DFT results

1. H-covered Si(110) with one adatom bound to each topmost Si, etch step H2O2(g) → H2O (near the surface, with no covalent bond to it) + O (on the site's own Si and its neighbour Si), with the surface's Si-Si parted (the first reaction of H2O2 near the Si-Si back bond of (*Si)(*SiH)2Si(OH)), simulation box with 1.25 nm² in-plane area: transition-state theory on HSE06-D3(BJ)//r²SCAN+rVV10 with a ωB97M-V cluster correction (remark: r2SCAN+rVV10 missed its lab check on barriers; another bond may react more easily) base-10 logarithm of the reaction rate in s⁻¹ per unoccupied site, starting from the gaseous reactant at 1 Torr and 25 °C -15.1, base-10 logarithm of the reaction rate in s⁻¹ per unoccupied site, starting from the gaseous reactant at 1 Torr and 250 °C -7.8, base-10 logarithm of the reaction rate in s⁻¹ per unoccupied site, starting from the gaseous reactant at 1 Torr and 600 °C -3.8, common logarithm of the rate coefficient in s⁻¹ for crossing the barrier from the adsorbed state at 25 °C -9.3, common logarithm of the rate coefficient in s⁻¹ for crossing the barrier from the adsorbed state at 250 °C -0.1, common logarithm of the rate coefficient in s⁻¹ for crossing the barrier from the adsorbed state at 600 °C 4.9